DFT results

Calculations on orthorhombic PtNiCo2W2Ti2 (space group Cmmm, no. 65) (biaxially strained by -1% in the (001) plane) with r2SCAN yield a cell length a of 7.267 Å, a lattice constant b of 7.476 Å, a c of 3.944 Å, a crystallographic density D_x of 12.94 g/cm³, a mean nearest-neighbour (NN) spacing of 2.560 Å and a shortest center-to-vertex distance in the Pt coordination polyhedron of 2.606 Å.
With r2SCAN, we obtain for monoclinic Ru2Co5 (space group C2/m, no. 12) (remark: doubtful: it includes the strain energy of another functional's geometry) a formation energy of 0.21 eV atom⁻¹.
With LDA+SOC, we obtain for cubic Tl3Lu (space group Pm-3m, no. 221) (remark: doubtful) a density of states N(E) averaged over approximately E_F ± 0.2 eV of 0.496 states/eV per atom.
With r2SCAN, we obtain for trigonal SnPbMgTe3 (space group P3m1, no. 156) (+1.5% uniaxial deformation along [0001]) a calculated VBM–CBM gap of 0.20 eV.